Q: What does HSE06 + spin-orbit coupling give for conduction electrons in CdSnAsP (R3m, #160)?
A: The thermoelectric power (TEP) at 900 K with doping of 1e+18 per cubic centimetre is -33 uV/K, the thermoelectric power (TEP) at 900 K with doping of 1e+19 per cubic centimetre is -50 uV/K and the thermoelectric power (TEP) at 900 K with doping of 1e+20 per cubic centimetre is -98 uV/K.

Task: estimate the r²SCAN + spin-orbit coupling result for electrons in SrBi6V4O20 (P-1) (remark: The electrons are so heavy that they may hop rather than move in bands, which the calculation assumes).
Answer: thermoelectric power (TEP) at 900 K with doping of 1e+18 per cubic centimetre -764 uV/K, thermoelectric power (TEP) at 900 K with doping of 1e+19 per cubic centimetre -566 uV/K, thermoelectric power (TEP) at 900 K with doping of 1e+20 per cubic centimetre -367 uV/K and thermoelectric power (TEP) at 900 K with doping of 1e+21 per cubic centimetre -168 uV/K

Task: estimate the HSE06 result for conduction electrons in NaTbS2 (R-3m, #166).
Answer: thermoelectric power (TEP) at 900 K with doping of 1e+18 per cubic centimetre -674 uV/K, thermoelectric power (TEP) at 900 K with doping of 1e+19 per cubic centimetre -476 uV/K, thermoelectric power (TEP) at 900 K with doping of 1e+20 per cubic centimetre -281 uV/K and thermoelectric power (TEP) at 900 K with doping of 1e+21 per cubic centimetre -114 uV/K

Q: What does r²SCAN + spin-orbit coupling give for conduction electrons in Mg2B2O5 (P-1, #2)?
A: The thermoelectric power (TEP) at 900 K with doping of 1e+18 per cubic centimetre is -545 uV/K, the thermoelectric power (TEP) at 900 K with doping of 1e+19 per cubic centimetre is -348 uV/K and the thermoelectric power (TEP) at 900 K with doping of 1e+20 per cubic centimetre is -165 uV/K.

Q: What does r²SCAN + spin-orbit coupling give for conduction electrons in HgBr2 (P-3m1, #164)?
A: The thermoelectric power (TEP) at 900 K with doping of 1e+18 per cubic centimetre is -478 uV/K, the thermoelectric power (TEP) at 900 K with doping of 1e+19 per cubic centimetre is -284 uV/K and the thermoelectric power (TEP) at 900 K with doping of 1e+20 per cubic centimetre is -130 uV/K.

Q: What does HSE06 + spin-orbit coupling give for holes in SrAgTeF (P4/nmm)?
A: The thermoelectric power (TEP) at 900 K with doping of 1e+18 per cubic centimetre is 635 uV/K, the thermoelectric power (TEP) at 900 K with doping of 1e+19 per cubic centimetre is 437 uV/K, the thermoelectric power (TEP) at 900 K with doping of 1e+20 per cubic centimetre is 249 uV/K and the thermoelectric power (TEP) at 900 K with doping of 1e+21 per cubic centimetre is 112 uV/K.

Q: What does HSE06 + spin-orbit coupling give for conduction electrons in Sr3O(CO4) (I4/mcm, #140)?
A: The thermoelectric power (TEP) at 900 K with doping of 1e+18 per cubic centimetre is -804 uV/K, the thermoelectric power (TEP) at 900 K with doping of 1e+19 per cubic centimetre is -605 uV/K, the thermoelectric power (TEP) at 900 K with doping of 1e+20 per cubic centimetre is -406 uV/K and the thermoelectric power (TEP) at 900 K with doping of 1e+21 per cubic centimetre is -205 uV/K.

Q: What does r²SCAN + spin-orbit coupling give for conduction electrons in MoTeO6 (R-3, #148)?
A: The thermoelectric power (TEP) at 900 K with doping of 1e+18 per cubic centimetre is -707 uV/K, the thermoelectric power (TEP) at 900 K with doping of 1e+19 per cubic centimetre is -509 uV/K, the thermoelectric power (TEP) at 900 K with doping of 1e+20 per cubic centimetre is -314 uV/K and the thermoelectric power (TEP) at 900 K with doping of 1e+21 per cubic centimetre is -140 uV/K.